Computed values

| formula | symmetry | case | method | remark | result |
|---|---|---|---|---|---|
| t-phase HfO2 (P42/nmc) with 6.25% Mg (cation-site basis) and 3.12% compensating O vacancies (O-site basis) | - | polar-phase (111) in-plane lattice, ε_∥ = -2%, this phase in its lowest-energy epitaxial orientation, single quasirandom Hf30Mg2O62 supercell | HSE06 on r2SCAN+rVV10 geometries | the same calculation in r2SCAN+rVV10 missed its lab check; the tetragonal cell is distorted, and is tetragonal only on average | total energy difference with respect to the Pca2_1 ferroelectric film -18.8 meV per formula unit |
| the aqueous cleavage of the Si-Si bond of Si(OH)-Si at a corner of a ten-atom cage cut from silicon and capped with H, as on a (111) face (a cluster model of silicon) by acid hydrolysis with H3O⁺ | - | 3 further explicit waters, etchant at 1 mol/L, direct path with no adduct | LC-ωPBE-D3(BJ)/SMD//B3LYP-D4 | this method missed its lab check; probably too high, as the hydronium must stay beside the bond | reactant-complex free energy at 25 °C, referenced to the free reactants 27.7 kJ/mol; ΔG_TS vs. isolated reactants (Si–O formation + Si–Si scission + 3 H transfers, T = 25 °C) 173.3 kJ/mol; free energy of the product complex with respect to the isolated reactants at 25 °C -18.0 kJ/mol |
| gaseous VCpF | - | name: (cyclopentadienyl)fluorovanadium | G0W0@ωB97X-D3(BJ)//ωB97X-D3(BJ) | not checked against measurements | binding energy of occupied level 1 counted down from the HOMO, degenerate levels counted once 7.7 eV; binding energy of occupied level 2 counted down from the HOMO, degenerate levels counted once 8.0 eV; binding energy of occupied level 3 counted down from the HOMO, degenerate levels counted once 9.5 eV; binding energy of occupied level 4 counted down from the HOMO, degenerate levels counted once 9.7 eV; binding energy of occupied level 5 counted down from the HOMO, degenerate levels counted once 13.3 eV; binding energy of occupied level 6 counted down from the HOMO, degenerate levels counted once 13.6 eV |
| amorphous InGaZnO_x (In/Ga/Zn molar ratio 2/1/3) | - | O atom (bonded to 2 In, 1 Ga and 2 Zn; 3.34 Å from the defect) at an O vacancy (charge +2; the missing O was bonded to 2 In and 1 Zn; nearest metals In at 2.3 Å, In at 2.5 Å, Zn at 2.8 Å, Ga at 2.9 Å and Ga at 3.0 Å) | r2SCAN | not checked against measurements; a learned potential made the glass; without the cell's charged background, about 0.2 eV higher per unit of positive charge; with the core hole its sign may differ | initial-state ΔBE(O 1s) vs. the O mean in the defect-free film 0.17 eV; initial-state chemical shift of the O 1s XPS binding energy from the same atom's defect-free value -0.02 eV |
| zinc-blende boron nitride | - | Si_B–v_N complex, charge 0, spin 1, about C3v symmetry, nucleus: N with 4 B at 1.54 to 1.57 Å, 2.8 Å from the atom with the most spin, mean of 6 alike | r2SCAN on HSE06 geometries | - | spin density integrated over the atom's Voronoi cell 0.041 electrons |
| amorphous Ta2O5 with a surface OH density of 4.7 nm⁻² | - | surface Ta atom (bonded to 5 O, and to O of the adsorbate; 1.9 Å below the adsorbate-free surface's top heavy atom) beside intact adsorbed MoO2Cl2, areal coverage of 0.79 per square nanometer | r2SCAN+rVV10 | one small patch, and a learned potential made the glass; the surface is metastable, as it has a lower form | length of the shortest tantalum–oxygen bond 1.88 Å; length of the longest tantalum–oxygen bond 2.09 Å; Ta–O(ads) bond length 2.19 Å |
| diamond (carbon) | - | As_C–v_C complex, total magnetization (μB): 2 for q = +1, 1 for q = 0 | r2SCAN | this method missed its lab check | E(0/1+) - E_VBM 0.23 eV; donor ionization energy (0/1+) 4.13 eV |
| wurtzite aluminum nitride | - | Ni_Al, 1 × 10²⁰ cm⁻³ defects in the -2 charge state, 1 unpaired electron each, at 300 K in the relaxation time approximation, excluding scattering by free carriers | HSE06 (partly with r2SCAN force constants) + T-matrix and Boltzmann transport | the same calculation in r2SCAN missed its lab check on dopants that give free carriers; the defect's scattering is probably a little low; leaves out scattering by the defect's spin or reorientation; rough, as an atom is too loosely held to be harmonic | frequency below which phonons contribute 50% of κ_L 4.3 THz; phonon mean-free-path threshold below which 50% of heat conduction occurs 170 nm |
| OH-terminated m-HfO2(001) (7.6 bridging OH nm⁻²) | - | surface Hf atom (bonded to 6 O, and to O of the adsorbate; 1.0 Å below the adsorbate-free surface's top heavy atom) beside intact adsorbed hexafluoroacetylacetone (enol), areal coverage of 0.95 per square nanometer | r2SCAN+rVV10 | at best metastable, as a reacted form is lower | length of the shortest hafnium–oxygen bond 1.99 Å; length of the longest hafnium–oxygen bond 2.34 Å; Hf–O(ads) bond length 2.18 Å |
| amorphous InGaZnO_x (In/Ga/Zn molar ratio 10/1/1) | - | O atom (neighbours Ga at 1.87 Å (which has 4 O), Zn at 1.89 Å (4 O), In at 2.24 Å (5 O), In at 2.55 Å (5 O)), pristine, quenched model 7, 1 eV broadening, energies calibrated against the measured ZnO peak | r2SCAN with a full core hole | not checked against measurements; a learned potential made the glass | oxygen K-edge photoabsorption cross section at peak 1 of 3 1.19 Mb; O K-edge XAS peak cross-section (peak 2 of 3) 0.82 Mb; photoabsorption cross-section σ at the 3rd of 3 O K-edge peaks 0.44 Mb |
| amorphous oxide of In and Zn in the atomic ratio 2:1 | - | In atom (bonded to 5 O; to 6 O without the defect; 3.66 Å from the defect) at an O vacancy (charge 0; the missing O was bonded to 3 In and 1 Zn; nearest metals In at 1.6 Å, Zn at 1.8 Å, In at 2.0 Å, In at 2.9 Å and In at 3.7 Å) | r2SCAN | such values missed their lab check, which had only other elements; a learned potential made the glass; includes a lasting rearrangement of the glass | C_Q (e²qQ/h) of ¹¹⁵In -91 MHz; quadrupolar asymmetry parameter η_Q 0.25 |
| beta-silicon nitride | - | Mg_Si–Si_N complex, 3-coordinate N site, mean N–Si bond length 1.73 Å, spin-only moments 1 μB (charge 0) and 0 μB (charge -1), charge -1 in a higher-lying local minimum | HISS | such values missed their lab check | relaxation energy in charge state 0, from the equilibrium geometry of charge state -1 0.92 eV; Huang–Rhys factor S for relaxation in charge state 0 from the geometry of charge state -1 18; accepting-mode phonon energy ħΩ for charge state 0, along the 0/-1 configuration coordinate 45 meV; relaxation energy in charge state -1, from the equilibrium geometry of charge state 0 0.92 eV; Huang–Rhys factor S for relaxation in charge state -1 from the geometry of charge state 0 17; accepting-mode phonon energy ħΩ for charge state -1, along the 0/-1 configuration coordinate 46 meV |
| aqueous-phase oxidation of GeH(SiH3)2-SiH3 (a model cluster for SiGe) with H2SO5 at the Ge-Si bond | - | microsolvated by 3 additional waters, 1 M etchant with its components preassociated, oxidation in a single step | ωB97M-V/SMD//B3LYP-D4 | this method missed its lab check; the change with temperature is unreliable; probably too high, as this functional overestimates saddles with a long O-O bond; ωB97M-V's barriers for Ge and SiGe are far above those from measured etch rates | maximum Gibbs energy rise from the reactants or any minimum to a later transition state at 80 °C 143.5 kJ/mol; log₁₀(k_TST/s⁻¹) per bond (80 °C, [preassociated etchant] = 1 M) -8.4; maximum Gibbs energy rise from the reactants or any minimum to a later transition state at 130 °C 151.9 kJ/mol; log₁₀(k_TST/s⁻¹) per bond (130 °C, [preassociated etchant] = 1 M) -6.8 |
| the reactant complex of the gas-phase abstraction Cu(P(CH3)3)(acac) + NH2 → Cu(CH3C(O)CHC(CH2)O)(P(CH3)3) + NH3 | - | doublet; acac: acetylacetonate | r2SCAN-D4//ωB97X-D3(BJ) | not checked against measurements | H − H(separated reactants) at 298 K -117.0 kJ/mol |
| amorphous InGaZnO_x (In/Ga/Zn molar ratio 1/3/6) | - | O atom (of those within 4 Å) whose 1s level changes most at an O vacancy (charge 0) | LAK with a full core hole on r2SCAN geometries | such values missed their lab check; a learned potential made the glass; some sites may ionize in a larger cell; some sites include a lasting rearrangement of the glass | O K-edge onset (σ = 0.25 Mb, 1 eV broadening, calibrated to expt. ZnO peak, avg. of 33 sites) 531.81 eV; lowest site-resolved O K-edge NEXAFS onset (33 sites, threshold of 0.25 Mb, spectra broadened by 1 eV and calibrated to the experimental peak of ZnO) 530.56 eV; highest site-resolved O K-edge NEXAFS onset (33 sites, threshold of 0.25 Mb, spectra broadened by 1 eV and calibrated to the experimental peak of ZnO) 532.95 eV; site-to-site variation in the oxygen K-edge onset (1σ, 33 sites) 0.53 eV; average O K-edge XAS onset for the 3 atoms with 1 Ga and 2 Zn nearest neighbors (σ_abs = 0.25 Mb, 1 eV broadening, calibrated against the measured peak of ZnO) 532.00 eV |
| zinc-blende AlP | F-43m | La on Al's site, neutral | r2SCAN | - | off-centre shift of lanthanum relative to the lattice site 0.00 Å |